First-principles data

Within r2SCAN, orthorhombic YBiAl2O6 in Pmn21 is found to have a bulk modulus of 200 GPa.
Within r2SCAN, NbO(AsO4) in Pnma is found to have a bulk modulus of 50 GPa.
Within r2SCAN, tetragonal YPdAu in I4mm is found to have a bulk modulus of 108 GPa.
Within r2SCAN+rVV10, monoclinic InSb3Se6 in P21/m is found to have a bulk modulus of 27 GPa.